[r²SCAN ΔSCF] Ge (germanium), defect pair of interstitial fluorine and a substitutional silicon dopant, at the measured lattice, charge -1, atom: Ge with 1 Si at 2.41 Å, 3 Ge at 2.43 to 2.48 Å and 1 F at 2.74 Å, 2.4 Å from the defect (remark: such values missed their lab check; one k-point can split like atoms by about 0.3 eV): Ge 2p core-level binding energy shift from the defect-free crystal = -0.41 eV, Ge 2p initial-state CLS vs. defect-free bulk = -0.40 eV, final-state contribution to the Ge 2p core-level shift relative to the perfect crystal = -0.01 eV